Q: What does ωB97M-V//ωB97X-D3(BJ) give for gaseous Cu(NH2)2 (name: diamidocopper) (remark: not checked against measurements; the double hybrid and the other functionals disagree; spin-contaminated)?
A: The IE_v is 8.11 eV.

Q: What does CCSD(T)//ωB97X-D3(BJ) give for gaseous SiH3Br (name: bromosilane)?
A: The IE_v is 10.90 eV and the adiabatic ionization energy (AIE) is 10.58 eV.

Task: estimate the ωB97M-V//ωB97X-D3(BJ) result for gaseous VOBr3 (name: tribromooxovanadium) (remark: not checked against measurements).
Answer: IE_v 10.71 eV and adiabatic ionization energy (AIE) 10.56 eV

Task: estimate the PBE0-D3(BJ)//ωB97X-D3(BJ) result for gaseous In(hfac) (name: (hexafluoroacetylacetonato)indium) (remark: not checked against measurements).
Answer: IE_v 9.47 eV, adiabatic ionization energy (AIE) 8.87 eV, EA_vert 1.05 eV, adiabatic electron affinity (AEA) 1.62 eV and VDE (anion) 2.17 eV

Q: What does B2GP-PLYP-D3(BJ)//ωB97X-D3(BJ) give for gaseous AlH2(NH3) (name: amminedihydridoaluminium) (remark: not checked against measurements)?
A: The IE_v is 6.37 eV, the adiabatic ionization energy (AIE) is 5.45 eV, the adiabatic electron affinity (AEA) with the anion as a loose complex of fragments is 0.19 eV and the vertical detachment energy of the anion (weakly bound fragments) is 1.42 eV.

Q: What does r²SCAN-D4//ωB97X-D3(BJ) give for gaseous RhH(CO) (name: carbonylhydridorhodium) (remark: not checked against measurements)?
A: The IE_v is 8.27 eV, the adiabatic ionization energy (AIE) is 8.27 eV, the EA_vert is 0.71 eV, the adiabatic electron affinity (AEA) is 1.25 eV and the VDE (anion) is 2.14 eV.

Q: What does r²SCAN-D4//ωB97X-D3(BJ) give for gaseous SnOF2 (name: difluorooxotin) (remark: not checked against measurements)?
A: The IE_v is 11.07 eV, the adiabatic ionization energy (AIE) is 10.69 eV, the EA_vert is 1.80 eV, the adiabatic electron affinity (AEA) is 3.14 eV and the VDE (anion) is 3.97 eV.

Q: What does ωB97M-V//ωB97X-D3(BJ) give for gaseous BHBr2 (name: dibromoborane)?
A: The IE_v is 10.83 eV and the adiabatic ionization energy (AIE) is 10.51 eV.

Task: estimate the ωB97M-V//ωB97X-D3(BJ) result for gaseous SnCpCl3 (name: trichloro(cyclopentadienyl)tin) (remark: not checked against measurements).
Answer: IE_v 8.96 eV, adiabatic ionization energy (AIE) 8.51 eV, EA_vert 0.67 eV, adiabatic electron affinity (AEA) 2.02 eV and VDE (anion) 3.40 eV

Q: What does ωB97M-V//ωB97X-D3(BJ) give for gaseous Mg(NH2) (name: amidomagnesium) (remark: not checked against measurements)?
A: The IE_v is 7.04 eV, the adiabatic ionization energy (AIE) is 6.99 eV, the EA_vert is 1.01 eV, the adiabatic electron affinity (AEA) is 1.08 eV and the VDE (anion) is 1.09 eV.

Task: estimate the B2GP-PLYP-D3(BJ)//ωB97X-D3(BJ) result for gaseous OsBr2 (name: osmium dibromide) (remark: not checked against measurements).
Answer: IE_v 9.01 eV, adiabatic ionization energy (AIE) 8.98 eV, EA_vert 2.81 eV, adiabatic electron affinity (AEA) 2.85 eV and VDE (anion) 2.91 eV

Task: estimate the ωB97M-V//ωB97X-D3(BJ) result for gaseous MoCl4(NCMe)2 (name: bis(acetonitrile)tetrachloromolybdenum) (remark: not checked against measurements; far from the other functionals).
Answer: IE_v 8.02 eV